DFT results

Crystal & Space group & System & measured & Functional & Remark & Result \\
\hline
tetragonal ordered Pt3Sb0.5As0.5 & I4mm, No. 107 & superlattice, 1/1 stacking & - & LDA (VWN) & - & density of states within about 0.4 eV of the Fermi level 0.487 states/eV per atom \\
ordered In0.5Ga0.5Se & - & sheet, double layer, interlayer rotation 180°, Se–Se eclipsed across the interface & - & PBEsol+D3(BJ) & - & calculated smallest direct gap 1.218 eV \\
trigonal AuPd2 & P-3m1, No. 164 & - & - & DFT-PBE & - & density of states within about 0.4 eV of the Fermi level 1.019 states/eV per atom \\
Bi2SeTe2 & - & sheet & - & PBE+D3(BJ) & - & energy of formation -0.22 eV/atom \\
SnBiSbTe4 & - & sheet, two layers, parallel, Te over Sb & - & HSE06@PBE & doubtful & electron affinity 4.11 eV \\
In2S4Zn & - & sheet, two monolayers stacked with a 180° twist, sulfur above zinc & - & PBE+D3(BJ) & - & lattice constant a 3.879 Å; mean distance to the nearest neighbour 2.438 Å; height between the outermost atoms 21.82 Å; spacing of the two layers' centres 12.34 Å \\
orthorhombic Ge2NbSi2W & Cmmm, No. 65 & - & - & SCAN & - & density of states within about 0.4 eV of the Fermi level 0.271 states/eV per atom \\
trigonal C2MoTi2W & P3m1, No. 156 & superlattice, 2/2 stacking & - & BLYP & - & calculated band gap 0.00 eV \\
tetragonal AsCCsLuSc & P4mm, No. 99 & superlattice, 1/1 stacking & - & DFT-PBEsol & doubtful & mean electron mass 2.17 m_e \\
Ga2NAs & P3m1 & - & - & DFT-PBEsol & - & calculated band gap 0.00 eV \\
BN & - & sheet, two layers, turned 180°, N over a hollow & - & PBE+D2 & - & calculated band gap 3.97 eV \\
rhombohedral ScSe2Tl & R-3m, No. 166 & - & - & DFT-PBEsol & - & volume 24.9 Å³/atom \\
Cl2Co & - & sheet & - & SevenNet-l3i5 (machine-learned potential) & doubtful: it includes the strain energy of another functional's geometry & energy of formation -0.58 eV/atom \\
zinc blende AlP & - & - & density = 2.42 g/cm³, a = 5.451 Å (sphalerite, 298 K) & DFT-PBE & - & density 2.305 g/cm³; mean distance to the nearest neighbour 2.385 Å; lattice constant a 5.507 Å; mean distance from Al to its 4 nearest neighbours 2.385 Å \\
WSeS & P-3m1 & 2 + 2 superlattice & - & PBE+D3(BJ) & - & volume 18.6 Å³/atom \\
tetragonal Co4Mn2SbTi & P4/mmm, No. 123 & superlattice, 1/1 stacking & - & PET-OMat-S (machine-learned potential) & - & energy of formation -0.20 eV/atom \\
tetragonal AuMg2Ni & P4/mmm, No. 123 & - & - & MACE-MPA-0 (machine-learned potential) & - & shear modulus (Hill average) 31.31 GPa; Young's modulus (Hill average) 83.25 GPa; elastic constant C11 135.7 GPa; elastic constant C12 27.66 GPa; elastic constant C13 76.82 GPa; elastic constant C33 100.9 GPa \\
Bi2Te3 & - & sheet, 180°-twisted bilayer with Te directly above non-interfacial Te & - & PBE+D3(BJ) & - & lattice constant a 4.343 Å; mean distance to the nearest neighbour 3.091 Å; height between the outermost atoms 17.93 Å; spacing of the two layers' centres 10.36 Å \\
GeSb2Se4 & - & sheet, double layer, interlayer rotation 180°, Se–Se eclipsed across the interface & - & rev-vdW-DF2 & - & binding energy of the two layers 0.199 J/m² \\
orthorhombic Co6FeMn & Pmm2, No. 25 & superlattice, 1/1 stacking & - & PET-OMat-S (machine-learned potential) & - & volume 10.7 Å³/atom \\
tetragonal AsCdMg2P & P-4m2, No. 115 & superlattice, 4/4 stacking & - & DFT-PBEsol & - & energy of formation -0.36 eV/atom \\
orthorhombic Cd2SSeTeZn & Pmn2_1, No. 31 & superlattice, 2/2 stacking & - & SevenNet-0 (machine-learned potential) & - & shear modulus (Hill average) 13.87 GPa; Young's modulus (Hill average) 37.70 GPa; Poisson's ratio (Hill average) 0.359; longitudinal speed of sound in a polycrystal 3.497 km/s; transverse speed of sound in a polycrystal 1.642 km/s; elastic Debye temperature 180.2 K \\
NbS2 & - & sheet, two monolayers stacked with a 180° twist, sulfur above niobium & - & rVV10 & - & density of states within about 0.2 eV of the Fermi level 0.650 states/eV per atom; binding energy of the two layers 0.434 J/m² \\
trigonal GeSe4V & P-3m1, No. 164 & superlattice, 2/2 stacking & - & PBE+D3(BJ) & - & net moment 0.17 μB/atom \\